{"formula": "amorphous In-Zn oxide (In:Zn = 1:1)", "case": "O atom (bonded to 3 In and 1 Zn; 2.99 Å from the defect) at an O vacancy with one H 4.1 Å away (charge -1; as H on metal; the missing O was bonded to 2 In and 2 Zn; the metals nearest to the vacant site are Zn at 1.6 Å, In at 1.8 Å, In at 2.5 Å, In at 3.1 Å and Zn at 3.3 Å)", "xc": "LAK on r2SCAN geometries", "remark": "such values missed their lab check; a learned potential made the glass; metals trap two of the electrons, and in HSE06 such forms are almost never as stable as charge +1", "electric quadrupole coupling constant C_Q of the O-17 nucleus [MHz]": -2.47}
{"formula": "amorphous SiO2 with OSiMe3 and OH coverages of 2.1 and 2.1 nm⁻² respectively", "case": "recoil ejection of Si(OH)2 from the surface, single 17.43 eV recoil event, entire Si(OH)2 fragment knocked perpendicularly away from the surface, initially held by 2 Si–O bonds with its Si atom 4.83 Å lower than the highest atom, lateral cell area 1.45 nm², 0 K", "xc": "r2SCAN molecular dynamics", "remark": "may be off, as the trajectory didn't conserve energy well; a learned potential made the glass", "PE gain (t = 86.69 fs) [eV]": 11.24, "PE gain (t = 110.51 fs) [eV]": 11.88, "PE gain (t = 138.64 fs) [eV]": 12.51, "PE gain (t = 182.37 fs) [eV]": 12.84, "PE gain (t = 226.12 fs) [eV]": 12.89, "PE gain (t = 284.26 fs) [eV]": 12.51}
{"formula": "rearranged form of bare monoclinic HfO2(001), then modified (added HCl: 0.9 per nm²)", "case": "recoil ejection of HfCl from the surface, HfCl (bridging ligands included) given a 18.75 eV kick normal to and out of the surface, 5 Hf-O and 1 Cl-Hf bonds to the surface, Hf lying 1.97 Å below the top atom, 1.06 nm² lateral cell, 0 K, one MD run, desorbing fragment = kicked atoms with retained ligands, minus any fragments that broke loose", "xc": "r2SCAN molecular dynamics", "fragment rise at 13.3 fs [angstrom]": 0.54, "fragment rise at 26.8 fs [angstrom]": 1.05, "fragment rise at 40.3 fs [angstrom]": 1.52, "fragment rise at 55.3 fs [angstrom]": 2.01, "fragment rise at 71.8 fs [angstrom]": 2.52, "fragment rise at 91.3 fs [angstrom]": 3.04}
{"formula": "C_Si with additional H near the SiO2/Si(001) interface of model 3", "case": "3.6 Å from interface 1 on the Si side", "xc": "HSE06", "remark": "one site in one model; shallow levels aren't counted", "q(E_F = E_VBM), Si [e]": 0.00, "charge state of lowest formation energy at the Si conduction band minimum [e]": -1}
{"formula": "otherwise H-saturated Si(110) surface", "case": "band of the Si-Si stretch of SiH2 bonded to two Si (mixed with the Si-Si stretch of SiH3 bonded to Si; one mode per cell) at the reacting site before the step Si2H5* → SiH* + SiH4(g) (at two bonded surface atoms (Si-Si2H5 and Si-H)), cell area 1.3 nm²", "xc": "r2SCAN+rVV10", "remark": "less sure, as it couples to atoms that were held", "harm. freq. [cm^-1]": 460}
{"formula": "gaseous Ga(GeH2CH3)(CH3)2", "xc": "ωB97X-D3(BJ)", "dipole moment μ [D]": 1.10}
{"formula": "carborundum", "sg": "F-43m", "case": "B_Si at the Si core of the Lomer edge dislocation, Burgers vector 1/2⟨110⟩, line along ⟨110⟩, glide plane (001), core structure: 5/7 ring, one defect per 12.3 Å of line", "xc": "HSE06 on r2SCAN geometries", "remark": "the same calculation in r2SCAN missed its lab check in Si; the crystal between the cell's cores is strongly sheared", "defect–dislocation interaction energy at E_F = E_g/2 above the VBM, attraction counted as positive, charge +1 at the core and -1 in bulk [eV]": 1.30, "binding energy to the dislocation in charge state +1 (positive = attractive) [eV]": 3.32, "binding energy to the dislocation in charge state 0 (positive = attractive) [eV]": 1.90, "binding energy to the dislocation in charge state -1 (positive = attractive) [eV]": 1.11}
{"formula": "initially bare Cu(110), then modified (added S: 2.8 per nm²)", "case": "recoil ejection of S from the surface, kick along the outward normal to the S atom, which has 5 S-Cu bonds to the surface and is outermost, 0.72 nm² cell at 0 K", "xc": "r2SCAN molecular dynamics", "remark": "not checked against measurements", "est. post-escape outward K.E. of S (recoil energy 5.594 eV) [eV]": 0.13, "est. post-escape outward K.E. of S (recoil energy 7.57 eV) [eV]": 2.23}